Simulation summary

monoclinic ZrO<sub>2</sub> (P2<sub>1</sub>/c), Hf-C pair (HfZr–CO), charge +3, spin 1/2, on the O site with 3 Zr at a mean 2.09 Å, about C1 symmetry, nucleus: Zr with 7 O at 2.09 to 2.23 Å, 2.92 Å from the atom with the most spin by r2SCAN on HSE06 geometries (remark: the isotropic part is numerically unsure by about 3 MHz; the isotropic part lacks core polarization; in a test radical the isotropic part was over 25% off the all-electron value) → ⁹¹Zr isotropic hyperfine coupling constant -7.20 MHz
HfZrO<sub>4</sub> (Pc), vacancy-W pair (VHf–WHf), polar orthorhombic phase, Hf and Zr in alternate (001) planes, charge -1, spin 1/2, about C1 symmetry, nucleus: Zr with 7 O at 2.03 to 2.30 Å, 4.17 Å from the atom with the most spin by DD-PBE0 on HSE06 geometries (remark: this charge is never the stable one; the isotropic part is numerically unsure by about 3 MHz; the isotropic part lacks core polarization) → ⁹¹Zr isotropic hyperfine coupling constant -15.6 MHz